La2Cu2Al5Ga [Amm2, #38] by DFT (PBEsol) → volume 19.0 Å³/atom
MgHgZn2Te4 [P3m1, #156] by PBE0 → computed band gap 1.96 eV
CsLiSe [P-6m2, #187] by DFT (PBEsol) → static dielectric constant 8.6
YAgSe2 [C2, #5], on the lattice of YAgS2 by r2SCANh → computed smallest direct gap 2.794 eV
BaAuIn2Ge [I4mm, #107], on the lattice of BaAuAl2Ge by hybrid DFT (HSE06) → density of states within about 0.2 eV of the Fermi level 0.228 states/eV per atom
ErOF [R-3m, #166] by MACE-MPA-0+D3(BJ) (machine-learned potential) → lowest optical phonon at the zone centre (negative if imaginary) 99.46 cm⁻¹
Hf2Mo3VC6 [P3m1, #156] by hybrid DFT (HSE06) → volume 10.6 Å³/atom
NiSiGe [Pmn2_1, #31], on the lattice of PtSiGe by DFT (r2SCAN) → lowest optical phonon at the zone centre (negative if imaginary) 68.49 cm⁻¹
ZrSi2 [Cmmm] by DFT (PBEsol) → phonon-limited resistivity at 300 K 24.3 μΩ cm; vs measured: ZrSi2 (Cmcm): resistivity 35 μΩ cm
Ag4TiTe4 [I-42m, #121], -1.5% biaxial strain in the (110) plane by DFT (PBEsol) → volume 27.6 Å³/atom
VWIr2 [Cmmm, #65] by DFT (PBEsol) → volume 14.1 Å³/atom
Cs4AuCuAs2 [C2/m] by DFT (r2SCAN) → lattice constant a 7.794 Å, lattice constant b 11.20 Å, lattice constant c 6.572 Å, density 5.454 g/cm³, mean distance to the nearest neighbour 3.009 Å, β of the conventional cell 90.85 °
Cu2HgSiS4 [Pc, #7] by hybrid DFT (HSE06) → computed band gap 1.96 eV
Rb2NaRhI2Br4 [C2/m] by DFT (r2SCAN) → highest zone-centre vibration of the computed cell 238.2 cm⁻¹
Ga2BNP2 [Cm, #8] by optPBE-vdW → hole mass (harmonic mean over directions) 0.274 m_e
CaPdBi2O6 [R3, #146], on the lattice of SrPdBi2O6 by DFT (r2SCAN) → static dielectric constant 28.0
La2Rh2Ag [P2/m, #10], +2.4% biaxial strain in the (001) plane by DFT (r2SCAN) → longest distance from La to its first shell of neighbours 2.926 Å, strain normal to the (001) plane -2.090 %
YTiN2 [R-3m, #166] by hybrid DFT (HSE06) (remark: without LO-TO splitting) → highest zone-center phonon frequency 601 cm-1
ScAlN2 [R-3m, #166], at 2.5 GPa by PET-OMAD-S (machine-learned potential) → volume 9.6 Å³/atom
BaPbF6 [R-3, #148], +6.75% shear strain between [1-100] and [0001] by DFT (PBEsol) → lowest optical phonon at the zone centre (negative if imaginary) 73.98 cm⁻¹, mean electronic relative permittivity 2.781, long-wavelength refractive index (mean over directions) 1.668
Zn2SSe [P-4m2, #115] by DFT (r2SCAN) → density 4.762 g/cm³, mean distance to the nearest neighbour 2.372 Å, lattice constant a 3.904 Å, lattice constant c 5.531 Å, shortest distance from Zn to another atom 2.352 Å
CoRhF6 [R-3, #148] by DFT (r2SCAN) (remark: doubtful: the run may have ended in a false, metastable or unconverged electronic or spin state) → lowest optical phonon at the zone centre (negative if imaginary) -458.4 cm⁻¹
CsAcTeSe [R3m, #160], -1% uniaxial strain along [11-20] by HISS → computed band gap 2.92 eV
ZnIn4P4Se [R3m, #160] by MACE-MPA-0 (machine-learned potential) → volume 26.2 Å³/atom
SrPb5Te6 [C2/m, #12], at 1.5 GPa by DFT (r2SCAN) (remark: without LO-TO splitting) → highest zone-center phonon frequency 132 cm-1
SrPdBr6 [R-3, #148] by PET-MAD-S 1.6+D3(BJ) (machine-learned potential) → shear modulus (Hill average) 9.79 GPa, Young's modulus (Hill average) 26.38 GPa, elastic constant C11 44.36 GPa, elastic constant C12 19.75 GPa, elastic constant C13 22.02 GPa, elastic constant C33 43.13 GPa
LaNbO4 [C2/m, #12] by DFT (r2SCAN) → formation energy -3.27 eV/atom
LiCaBO3 [P-1, #2] by DFT (PBEsol) (remark: without LO-TO splitting) → highest zone-center phonon frequency 1256 cm-1
CaTaP2 [R-3m, #166] by hybrid DFT (HSE06) → density of states within about 0.2 eV of the Fermi level 0.444 states/eV per atom, mean Fermi velocity 5.190 10⁵ m/s
Ca4BiTe2Br [I4/mmm, #139] by PBEsol0 → computed smallest direct gap 2.316 eV
CsRbSbF5 [Amm2, #38], +0.8% biaxial strain in the (100) plane by DFT (r2SCAN) → energy relative to the unstrained cell 0.219 meV/atom, mean in-plane stress, positive in tension 0.215 GPa
Sc2WN4 [Fddd] by DFT (PBEsol) (remark: doubtful) → mean electronic relative permittivity 8.283, long-wavelength refractive index (mean over directions) 2.878